First-principles data

LDA gives tetragonal Al2CoPd2MnTi2 (P-4m2) a theoretical electronic band gap of 0.00 eV. r2SCAN predicts that trigonal Fe2SrBa3Se9 (P3m1) (at p = 3 GPa) (remark: not the ground state) has a unit-cell edge length a of 6.716 Å, a c lattice constant of 10.60 Å, a crystallographic density D_x of 5.303 g/cm3, a nearest-neighbor distance averaged over all atoms of 2.640 Å, a minimum first-shell distance around Ba of 3.284 Å and a largest Ba–ligand distance in the first coordination shell of 3.634 Å. r2SCAN gives orthorhombic Cd3STe2 (Imm2) a conduction-band effective mass of 0.10 mₑ. rev-vdW-DF2 predicts that Hf2ZrSnS8 (P1) (at 1.5 GPa) has a harmonic mean of the directional hole effective masses of 0.549 mₑ. HSEsol gives monoclinic YHO2 a theoretical electronic band gap of 5.68 eV. HSE06 gives ScRhGaAl4 (P4/mmm) (remark: without LO-TO splitting) a top zone-centre optical mode of 364 1/cm. r2SCAN predicts that hexagonal Al3Hg2IrHf3 (P-62m) (at p = 12 GPa) has a DOS near E_F (about ±0.2 eV) of 0.292 states/eV per atom. r2SCAN gives MnFe3PtNi (Pmm2) (at 7.5 GPa) a net spin moment of 2.24 μ_B/atom.